First-principles data

compound & symmetry & case & theory & remark & result \\
\hline
thermal ALD of Ir on Ir(111) using IrCl3 and B2H6 & - & doses: 10 Pa for 2 s then 100 Pa for 10 s, with 5 s purges & a mean-field microkinetic model on RPBE//rev-vdW-DF2 (worse than guessing on published processes) & this model missed its lab check; saturation is unsure, as dense layers rebuild the surface; unlimited, CVD-like growth from an endless supply of gas & net Ir atom uptake per ALD cycle at 300 °C 21 atoms/nm²; net Ir atom uptake per ALD cycle at 400 °C 970 atoms/nm² \\
C DB with three Si nearest neighbours near the interface of SiO2/4H-SiC, polar faces & - & in the 4H-SiC, 1.0 Å away from interface 2 with SiO2, C face (000-1) & hybrid DFT (HSE06) & one site in one model; this method failed its lab check & Franck–Condon level for 0 → -1 above the valence band top of 4H-SiC 2.37 eV; Franck-Condon shift in the final state of the 0 → -1 charge transition 0.61 eV; Franck–Condon level for -1 → 0 above the valence band top of 4H-SiC 1.16 eV; Franck-Condon shift in the final state of the -1 → 0 charge transition 0.61 eV; 1D configuration coordinate offset ΔQ, charge states 0/-1 1.3 amu^½ Å \\
Ru(cyclo[CH2CHCHCHCHCH])(C6H6) surface species on (10-15)-oriented ruthenium & - & - & rev-vdW-DF2 & - & q_Bader(ads) -0.73 e; ΔΦ upon adsorption (1 adsorbate per 1.69 nm²) -0.79 eV; upper end of the adsorbate's harmonic vibrational spectrum 3061 cm-1 \\
AlN(10-10), with one NH2 on each top Al and one H on each top N, after adsorbing 4.3 HCl per nm² & - & A = 0.93 nm² per surface cell & rev-vdW-DF2//r2SCAN+rVV10 & - & vacuum level offset between the modified and unmodified surfaces (modified minus unmodified), referenced to the bulk-like region of the slab 2.90 eV \\
amorphous phase of Si3N4 & - & reaction Si-N + HF → Si-F + H-N of one molecule with one Si-N bond, reaction product at one 1.63 Å bond chosen for a low-energy saddle point, where the attacked Si had 4 N neighbours and the leaving N had 2 Si, its other bond lying at 113° to this one & r2SCAN+rVV10 & a learned potential made the glass; the molecule splits at another bond first; the attacked bond doesn't fully break & Bader atomic charge Q of the attacked silicon centre 3.11 e; net atomic charge of the leaving N from Bader analysis -1.98 e; Bader effective charge of the F atom originating from the molecule -0.88 e; net Bader charge on the transferring H 0.45 e \\
reaction MoH2Cp2* → MoH2(cyclo[CCHCHCHCH])(Cp)* + H* on Mo(110) precovered with 11.4 H per nm² & - & lateral cell area: 1.75 nm² & harmonic transition-state theory on RPBE//rev-vdW-DF2 & an adsorbed state may be short-lived; the barrier may be far too high, as the path may not begin at the reactant's lowest pose; may be too fast, as any rise to the separated fragments isn't counted & log10(k_1/s⁻¹), forward step, T = 200 °C 5.7; log10(k_1/s⁻¹), forward step, T = 300 °C 7.1; log10(k_1/s⁻¹), forward step, T = 400 °C 8.0 \\
cubic aluminum phosphide & - & oxygen atom occupying a phosphorus lattice site (O_P), defect charge +1, O relaxes away from the ideal site & DFT (r2SCAN) & - & oxygen–aluminum separation (3 closest Al atoms neighbouring O or its initial position) 1.93 Å; k_stretch(O–Al) for the 3 nearest Al neighbouring O or its starting site 3.6 eV/Å²; distance r(O–Al) to the 4th nearest Al (counting atoms neighbouring O or its site before relaxation) 3.42 Å; longitudinal spring constant between oxygen and its 4th nearest aluminum atom among the neighbors of its relaxed and initial positions -0.8 eV/Å² \\
gas-phase dissociative electron attachment e⁻ + SiH2(tBu) → SiH2 + tBu⁻ & - & - & r2SCAN-D4//ωB97X-D3(BJ) & not checked against measurements & minimum energy thermochemically required for the reaction at 0 K 2.65 eV \\
hydroxylated m-ZrO2(-111) with 4.5 × 10¹⁴ bridging OH/cm² & - & reaction O-H* + Ru(chd)(CO)3 → O-Ru(CO)3(chd·H)* (Ru(chd)(CO)3 = tricarbonyl(1,3-cyclohexadiene)ruthenium), slab cell with a surface area of 1.33 nm² & HSE06-D3(BJ)//r2SCAN+rVV10 & r2SCAN+rVV10 missed its lab check on barriers; a lower path may exist & barrier height measured from the adsorbed state 2.21 eV; ΔE‡ relative to the separated reactants 1.21 eV \\
IGZO (InGaZnO4) & P2/m & tin–vacancy complex (Sn_Ga–V_Zn), Ga and Zn ordered in rows, charge 0, spin 1/2, about C1 symmetry, nucleus: O with 3 In at 2.20 to 2.22 Å, with the most spin & PBEsol on HSE06 geometries & this charge is never the stable one & a_iso(¹⁷O) -20.0 MHz; b(¹⁷O) in A∥ = a + 2b -71.0 MHz; quadrupolar coupling constant χ of oxygen-17 -5.91 MHz; integrated spin magnetization in the atom's Voronoi volume 0.492 electrons \\
H:Ge(001)-2×1 & - & band of the antisymmetric Ge-H stretch of GeH2 bonded to two Ge (2 modes per cell) at the reacting site before the step H* + H* → H2(g) (with both atoms from the first of two neighbouring top atoms that aren't dimerised (GeH-H and GeH-H); each site atom also has an outer H), A_cell = 2.6 nm² & DFT-PBEsol & not checked against measurements & infrared intensity I_⊥ (per cell, field perpendicular to the surface plane) 11 km/mol \\
the gas-phase dissociation IrF(CO)3 → IrF(CO)2 + CO & - & - & PBE0-D3(BJ)//ωB97X-D3(BJ) & not checked against measurements & bond cleavage energy at 0 K 1.48 eV \\
alpha-Ga2O3 & R-3c & interstitial Fe, charge +2, 4 unpaired electrons, no free-carrier scattering, 1e20 defects/cm³, averaged over directions & PBEsol (partly with r2SCAN force constants) + T-matrix and Boltzmann transport & the same calculation in r2SCAN missed its lab check on dopants that give free carriers; the defect's scattering is probably a little low; leaves out scattering by the defect's spin or reorientation & k_L (T = 200 K) 17.2 W m-1 K-1; k_L (T = 400 K) 8.86 W m-1 K-1; k_L (T = 600 K) 6.18 W m-1 K-1 \\
quartz (silica) & P3221 & arsenic–nitrogen complex (As_Si–N_O), charge +1, spin 1/2, about C1 symmetry, nucleus: N with 1 As at 1.76 Å and 1 Si at 1.76 Å, part of the defect and with the most spin & DD-PBE0 on HSE06 geometries & - & isotropic part of the nitrogen-14 hyperfine tensor 30.9 MHz; ¹⁴N anisotropic hyperfine constant b (A∥ = a + 2b) 41.9 MHz; ¹⁴N NQCC -5.48 MHz; integrated spin magnetization in the atom's Voronoi volume 0.914 electrons \\
pristine (001) facet of C54-type TiSi2 & - & surface Ti atom (bonded to H and 8 Si, and to C and Ru of the adsorbate; level with the adsorbate-free surface's top heavy atom; one of 2 alike) beside intact adsorbed RuCp2, coverage 0.64 × 10¹⁴ cm⁻² & r2SCAN+rVV10 & the thin slab distorts; the surface is metastable, as it has a lower form; partly dissociated, with a bond stretched by over 18% & d(Ti–H) 2.13 Å; minimum Ti–Si bond length 2.52 Å; maximum Ti–Si bond length 2.93 Å; Ti(surface)-C(adsorbate) bond distance 2.52 Å; Ti(surface)-Ru(adsorbate) bond distance 3.07 Å \\
OH-covered wurtzite ZnO(0001) with 5.6 bridging OH groups per nm² & - & reaction OH* + CF3COOH → O2CCF3* + H2O (surface group's replacement), lateral cell area of 1.08 nm² & r2SCAN+rVV10 & not checked against measurements; no saddle was found; the polar slab has an unscreened field; the product isn't quite the equation's & E_act, measured from the start of the reaction coordinate 0.00 eV; overall barrier height, largest energy difference between any state and a later, higher one, counting desorption 0.98 eV \\